Simulation summary

r2SCAN meta-GGA gives the CsBaNbS4(001) surface (space group P21/m) a surface energy per unit area of 0.13 J/m².

r2SCAN meta-GGA gives the (20-1) surface of eta2-CuAl (space group C2/m) a surface energy per unit area of 1.50 J/m².

r2SCAN meta-GGA predicts that the (114) surface of Sc3Ni3Zn (space group Cmcm) (no spin) has a surface energy per unit area of 1.59 J/m².

r2SCAN meta-GGA predicts that the ordered In0.75Al0.25Sb(110) surface (space group P-43m) has a surface energy per unit area of 0.49 J/m².

r2SCAN+rVV10 gives the RuTeSe(210) surface (space group P213) a surface energy per unit area of 1.50 J/m².

r2SCAN meta-GGA predicts that the TiMo7(113) surface (space group P4/mmm) has a surface energy per unit area of 3.19 J/m².

r2SCAN meta-GGA gives the Pb3SiO8(0001) surface (space group P3221) a surface energy per unit area of 0.32 J/m².

r2SCAN meta-GGA gives the Mo3B(011) surface (space group Cmcm) a surface energy per unit area of 3.03 J/m².

r2SCAN meta-GGA gives the V2SiO5(001) surface (space group I41/amd) a surface energy per unit area of 1.38 J/m².

r2SCAN+rVV10 predicts that the Cs2HgTe(211) surface (space group Fm-3m) (remark: perhaps lowered by a distortion) has a surface energy per unit area of 0.32 J/m².

r2SCAN meta-GGA predicts that the Hf4CuSi4(20-1) surface (space group C2/m) has a surface energy per unit area of 2.01 J/m².

r2SCAN meta-GGA gives the PaSc2Fe(011) surface (space group Cmcm) (spin-restricted) a surface energy per unit area of 1.47 J/m².